compound & symmetry & theory & result \\
\hline
CaSnO3 & P21/c & r2SCAN & Sn 5s orbital occupancy per atom 0.7; barycentre of the filled part of the Sn 5s band referenced to the valence band edge Ev -6.04 eV; Sn 5p orbital occupancy per atom 0.9; barycentre of the filled part of the Sn 5p band referenced to the valence band edge Ev -3.34 eV; O 2p orbital occupancy per atom 5.1; barycentre of the filled part of the O 2p band referenced to the valence band edge Ev -1.70 eV \\
MnNi2Cu & P4/mmm, no. 123 & r2SCAN & Mn 3d orbital occupancy per atom 5.7; occupied Mn 3d band centre relative to EF -2.68 eV; Ni 3d orbital occupancy per atom 8.9; occupied Ni 3d band centre relative to EF -1.76 eV; Cu 3d orbital occupancy per atom 9.7; occupied Cu 3d band centre relative to EF -3.20 eV \\
Ba4SbAsCl2 & P2/m, no. 10 & r²SCAN+rVV10 & As 4s orbital occupancy per atom 1.8; barycentre of the filled part of the As 4s band referenced to the valence band edge Ev -8.57 eV; As 4p orbital occupancy per atom 5.0; barycentre of the filled part of the As 4p band referenced to the valence band edge Ev -0.62 eV; Cl 3p orbital occupancy per atom 5.8; barycentre of the filled part of the Cl 3p band referenced to the valence band edge Ev -4.85 eV \\
La2NiAg3 & Pmm2, no. 25 & r2SCAN & La 5d orbital occupancy per atom 2.3; occupied La 5d band centre relative to EF -2.09 eV; La 4f orbital occupancy per atom 0.2; occupied La 4f band centre relative to EF -1.80 eV; Ni 3d orbital occupancy per atom 8.9; occupied Ni 3d band centre relative to EF -1.42 eV \\
Ca2SnO4 & Pccn, no. 56 & r2SCAN & Sn 5s orbital occupancy per atom 0.6; barycentre of the filled part of the Sn 5s band referenced to the valence band edge Ev -6.29 eV; Sn 5p orbital occupancy per atom 0.9; barycentre of the filled part of the Sn 5p band referenced to the valence band edge Ev -3.36 eV; O 2p orbital occupancy per atom 5.2; barycentre of the filled part of the O 2p band referenced to the valence band edge Ev -1.45 eV \\
K6(SeO5)(SeO4) & P41212, no. 92 & r2SCAN & K 3p orbital occupancy per atom 6.0; barycentre of the filled part of the K 3p band referenced to the valence band edge Ev -12.81 eV; Se 4p orbital occupancy per atom 1.4; barycentre of the filled part of the Se 4p band referenced to the valence band edge Ev -6.38 eV; O 2p orbital occupancy per atom 5.0; barycentre of the filled part of the O 2p band referenced to the valence band edge Ev -2.97 eV \\
CsRbK2V2O7 & C2/m, no. 12 & r2SCAN & V 3d orbital occupancy per atom 3.0; barycentre of the filled part of the V 3d band referenced to the valence band edge Ev -2.58 eV; O 2p orbital occupancy per atom 4.9; barycentre of the filled part of the O 2p band referenced to the valence band edge Ev -1.55 eV \\
Zn3ScGaO6 & R3m, no. 160 & r2SCAN & Zn 3d orbital occupancy per atom 9.9; barycentre of the filled part of the Zn 3d band referenced to the valence band edge Ev -4.38 eV; Sc 3d orbital occupancy per atom 1.2; barycentre of the filled part of the Sc 3d band referenced to the valence band edge Ev -2.93 eV; Ga 4s orbital occupancy per atom 0.5; barycentre of the filled part of the Ga 4s band referenced to the valence band edge Ev -6.70 eV \\
Pa2Os3Si & R-3m & r2SCAN & Si 3p orbital occupancy per atom 2.6; occupied Si 3p band centre relative to EF -4.21 eV \\
KCaIrH6 & F-43m & r2SCAN & K 3p orbital occupancy per atom 6.0; barycentre of the filled part of the K 3p band referenced to the valence band edge Ev -11.40 eV; Ir 5d orbital occupancy per atom 8.2; barycentre of the filled part of the Ir 5d band referenced to the valence band edge Ev -1.00 eV; H 1s orbital occupancy per atom 1.3; barycentre of the filled part of the H 1s band referenced to the valence band edge Ev -2.10 eV \\
AgSbSe2 & C2/c, no. 15 & r2SCAN & Ag 4d orbital occupancy per atom 9.9; barycentre of the filled part of the Ag 4d band referenced to the valence band edge Ev -3.71 eV; Sb 5s orbital occupancy per atom 1.8; barycentre of the filled part of the Sb 5s band referenced to the valence band edge Ev -9.11 eV; Sb 5p orbital occupancy per atom 2.6; Se 4p orbital occupancy per atom 4.6 \\
Cs2NaMnF6 & I4/mmm, no. 139 & r²SCAN+U & Cs 5p orbital occupancy per atom 5.9; barycentre of the filled part of the Cs 5p band referenced to the valence band edge Ev -6.10 eV; Mn 3d orbital occupancy per atom 4.8; barycentre of the filled part of the Mn 3d band referenced to the valence band edge Ev -3.68 eV; F 2p orbital occupancy per atom 5.7; barycentre of the filled part of the F 2p band referenced to the valence band edge Ev -3.23 eV \\
TlTmCdCl6 & P-31c & r²SCAN+rVV10 & Tl 6s orbital occupancy per atom 2.0; barycentre of the filled part of the Tl 6s band referenced to the valence band edge Ev -2.61 eV; Tl 6p orbital occupancy per atom 0.7; Tm 5d orbital occupancy per atom 1.7; Cd 4d orbital occupancy per atom 10; barycentre of the filled part of the Cd 4d band referenced to the valence band edge Ev -6.97 eV \\
C6H4Cl2O2S & P21/c & r²SCAN+rVV10 & C 2p orbital occupancy per atom 2.5; barycentre of the filled part of the C 2p band referenced to the valence band edge Ev -5.86 eV; H 1s orbital occupancy per atom 0.7; barycentre of the filled part of the H 1s band referenced to the valence band edge Ev -6.03 eV; O 2p orbital occupancy per atom 4.3; barycentre of the filled part of the O 2p band referenced to the valence band edge Ev -5.30 eV \\
KCmTe4 & P4/nbm & r²SCAN+rVV10 & K 3p orbital occupancy per atom 6.0; barycentre of the filled part of the K 3p band referenced to the valence band edge Ev -14.51 eV; number of electrons in occupied 6d states per curium atom 2.1; number of electrons in occupied 5f states per curium atom 7.1; occupied Cm 5f band center relative to the VBM -3.82 eV; Te 5s orbital occupancy per atom 1.8 \\
ScTiSn & P4/nmm, no. 129 & r2SCAN & Sn 5p orbital occupancy per atom 3.4; occupied Sn 5p band centre relative to EF -2.55 eV \\
LaIrPtGe2 & P4/nmm, no. 129 & r2SCAN & La 5d orbital occupancy per atom 2.1; occupied La 5d band centre relative to EF -3.00 eV; La 4f orbital occupancy per atom 0.2; occupied La 4f band centre relative to EF -2.25 eV; Ir 5d orbital occupancy per atom 8.0; occupied Ir 5d band centre relative to EF -3.19 eV \\
Zr4Si3Sb5 & P-4m2, no. 115 & r2SCAN & Sb 5p orbital occupancy per atom 3.4; occupied Sb 5p band centre relative to EF -2.95 eV \\
CuAgAuAl & F-43m, no. 216 & r2SCAN & Al 3p orbital occupancy per atom 2.7; occupied Al 3p band centre relative to EF -4.05 eV \\
La2Cu3AuGe4 & P-4m2, no. 115 & r2SCAN & La 5d orbital occupancy per atom 2.3; occupied La 5d band centre relative to EF -2.73 eV; La 4f orbital occupancy per atom 0.2; occupied La 4f band centre relative to EF -1.89 eV; Cu 3d orbital occupancy per atom 9.7; occupied Cu 3d band centre relative to EF -3.43 eV \\
Ti6FeAs2 & P-62m, no. 189 & r2SCAN & As 4p orbital occupancy per atom 3.9; occupied As 4p band centre relative to EF -4.10 eV \\
Mg2Ag7Sn2 & C2/m, no. 12 & r2SCAN & Ag 4d orbital occupancy per atom 9.8; occupied Ag 4d band centre relative to EF -5.18 eV; Sn 5s orbital occupancy per atom 1.7; occupied Sn 5s band centre relative to EF -7.72 eV; Sn 5p orbital occupancy per atom 3.5; occupied Sn 5p band centre relative to EF -3.19 eV \\
CsIn2NpI6 & R3, no. 146 & r²SCAN+U & Cs 5p orbital occupancy per atom 6.0; barycentre of the filled part of the Cs 5p band referenced to the valence band edge Ev -8.55 eV; In 5s orbital occupancy per atom 1.9; barycentre of the filled part of the In 5s band referenced to the valence band edge Ev -3.01 eV; In 5p orbital occupancy per atom 0.9; Np 6d orbital occupancy per atom 1.8 \\
RbAgAl2I8 & P-3 & r²SCAN+rVV10 & Rb 4p orbital occupancy per atom 6.0; barycentre of the filled part of the Rb 4p band referenced to the valence band edge Ev -10.51 eV; Ag 4d orbital occupancy per atom 9.9; barycentre of the filled part of the Ag 4d band referenced to the valence band edge Ev -2.61 eV; Al 3p orbital occupancy per atom 1.8; I 5p orbital occupancy per atom 5.3 \\